[r²SCAN] S-doped Σ13 (431)[-111] symmetric tilt GB in fcc Cu, solute in place of Cu, solute density per area 3.07 nm⁻²: smallest distance between an sulfur atom and any copper atom = 2.26 angstrom, q_Bader(S solute) = -0.81 e, additional expansion perpendicular to the boundary plane vs. the clean boundary = 0.04 angstrom